Simulation summary

Calculations on Ga4Si2TeSe (I-4) with LMBJ yield a calculated band-gap energy of 1.30 eV.
With HSE06+D3, we obtain for Al3Ga5Se7S (P3m1) (P = 1.5 GPa) a relative volume variation of -5.532 %.
Calculations on GaNbMnC (P-6m2) with DFT (PBEsol) yield an average volume per atom of 12.4 Å³/atom.
With DFT (PBEsol), we obtain for Pd7Mn (R-3m) a bulk modulus of 194 GPa.
Calculations on Ga4CoSc5 (P4/mmm) with SevenNet-0 (machine-learned potential) yield an average volume per atom of 18.4 Å³/atom.
With HSE06 hybrid DFT, we obtain for La12Sn3Al (P4/mmm) a calculated band-gap energy of 0.00 eV.
With r2SCAN meta-GGA, we obtain for AlGa5N3As3 (P3m1) (+1.2% biaxial strain parallel to (0001)) a strain perpendicular to the (0001) plane of -0.559 %.
With r2SCAN meta-GGA, we obtain for Ba2ScAuO6 (Fm-3m) a cell length a of 8.204 Å, a volumetric mass density of 7.370 g/cm^3 and a mean nearest-neighbour (NN) spacing of 2.196 Å.
Calculations on C2H6Cl5TaTe (Cmc21) (P = 2 GPa) with rVV10 yield a lowest ω_opt(Γ) (< 0 if imaginary) of 10.63 cm⁻¹.
Calculations on Au3La3Sb2AsH3 (R3) with r2SCAN meta-GGA yield a Debye temperature from elastic wave velocities of 262.6 K.
Calculations on Zn3HgCsAs3 (Pmm2) with PET-MAD-S 1.6 (machine-learned potential) yield a lowest ω_opt(Γ) (< 0 if imaginary) of -54.60 cm⁻¹.
Calculations on Si2H2Cl4 (P21/c) with HSE06+D3 (remark: without LO-TO splitting) yield a highest Γ-point phonon frequency of 2280 cm⁻¹.
With DSH, we obtain for LaClAt2 (R3m) a calculated band-gap energy of 3.40 eV.
With HSE06 hybrid DFT, we obtain for Pt2SnHfTe8 (C2/m) a calculated band-gap energy of 0.00 eV.
With SevenNet-l3i5 (machine-learned potential), we obtain for TaRhCu4 (F-43m) a polycrystalline longitudinal elastic wave velocity vl of 4.858 km/s, a transverse sound velocity vt of the polycrystalline aggregate of 1.998 km/s and a Debye temperature from elastic wave velocities of 288.0 K.
With r2SCAN meta-GGA, we obtain for Y3Pd2Mg (P4/mmm) a formation energy per atom of -0.64 eV/atom.